Computed values

Task: estimate the HSE06 ΔSCF on r²SCAN+rVV10 geometries result for a Cl atom (bonded to 2 Al) of intact adsorbed Al2Cl6 on α-cristobalite SiO$_2$(101) slab with single (Q3) silanols at a coverage of 4.9 nm⁻² (areal coverage of 0.61 per square nanometer) (remark: its lab check passed, but had no case like this; partly dissociated, with a bond stretched by over 18%; at best metastable, as a reacted form is lower).
Answer: Cl 2p3/2 binding energy (referenced to the vacuum level of the adsorbate-free surface, calibrated to one measured line) 206.17 eV

Q: What does r²SCAN ΔSCF on r²SCAN+rVV10 geometries give for a Cl atom (in Cl3Si; bonded to Si, and to 2 Mo of the surface) of the adsorbed product of the step SiCl4 → SiCl3* + Cl* on adsorbate-free Mo(110) (areal coverage of 0.89 per square nanometer) (remark: its lab check passed, but had no case like this; the product may have lower forms)?
A: The Cl 2p3/2 core-level binding energy relative to E$_F$ (calibrated against one experimental peak) is 199.45 eV.

Q: What does r²SCAN ΔSCF on r²SCAN+rVV10 geometries give for a Cl atom (bonded to Al; one of 2 alike) of intact adsorbed AlCl3 on Ru(0001)-p(2×2)-O (θ = 1/4, hcp sites) (areal coverage of 0.99 per square nanometer) (remark: its lab check passed, but had no case like this)?
A: The Cl 2p3/2 core-level binding energy relative to E$_F$ (calibrated against one experimental peak) is 198.69 eV.

Task: estimate the HSE06 ΔSCF on r²SCAN+rVV10 geometries result for a Cl atom (in Cl3Hf; bonded to Hf; one of 2 alike) of the adsorbed product of the step O-H* + HfCl4 → O-HfCl3* + HCl on hydroxylated monoclinic HfO$_2$ (001) facet with 7.6 μ-OH groups per nm² (areal coverage of 0.95 per square nanometer) (remark: its lab check passed, but had no case like this; the product may have lower forms).
Answer: Cl 2p3/2 binding energy (referenced to the vacuum level of the adsorbate-free surface, calibrated to one measured line) 203.37 eV

Q: What does PBEsol ΔSCF on r²SCAN+rVV10 geometries give for a Cl atom (bonded to Ti, and to Al of the surface; Cl-Ti 2.66 Å, Cl-surface Al 2.21 Å; one of 2 alike) of intact adsorbed TiCl4 on clean (0001)-oriented α-Al$_2$O$_3$ surface (areal coverage of 0.73 per square nanometer) (remark: its lab check passed, but had no case like this; partly dissociated, with a bond stretched by over 18%)?
A: The Cl 2p3/2 binding energy (referenced to the vacuum level of the adsorbate-free surface, calibrated to one measured line) is 204.20 eV.

Task: estimate the PBEsol ΔSCF on r²SCAN+rVV10 geometries result for a Cl atom (in Cl2HSi; bonded to Si; one of 2 alike) of reacted SiHCl3 (split into Cl2H2OSi (with OH from the slab, with no bond to the surface) and Cl (on Si)) on dimerized Si(100) (2×1) fully covered by OH/H pairs, one per dimer, with the OH groups in line along one side of the row (areal coverage of 0.85 per square nanometer) (remark: its lab check passed, but had no case like this; other products may be lower).
Answer: Cl 2p3/2 binding energy (referenced to the vacuum level of the adsorbate-free surface, calibrated to one measured line) 204.60 eV